Formula, Symmetry, System, Theory, Density of states within about 0.4 eV of the Fermi energy [states/eV per atom]
LaY2Ni4Zn2, C2/m, "substitutional Sc impurity at the Y site (Sc_Y), 1 in 8", r2SCAN+SOC, 0.658
Li3SrTa4O12, Im-3, -, r2SCAN-L, 0.143
Mo5Si3 (pentamolybdenum trisilicide), C2/c, "substitutional Cu impurity at the Si site (Cu_Si) (next to 8 Mo and 2 Si), 1 in 12", DFT-PBEsol, 0.618
TiAl2, I41/amd, -, MS1, 0.421
VPt14Zn, P4/mmm, "Pd substituting for Pt (site 1 of 5), 1 in 28", hybrid DFT (HSE06), 0.762
MgScCo4B4, P4/mmm, "neutral Sc vacancy, 40-atom cell", DFT-PBEsol, 0.418
ScZn2Ga, P4/mmm, "substitutional Pb impurity at the Ga site (Pb_Ga), 1 in 8", r2SCAN+SOC, 0.478
YZrAs, P4/nmm, "substitutional Bi impurity at the As site (Bi_As), 1 in 8", hybrid DFT (HSE06), 0.609